Computed values

When monoclinic F11MnNaTi2 (No. 12) is calculated with PBE+U, the formation energy per atom is -3.5 eV atom⁻¹.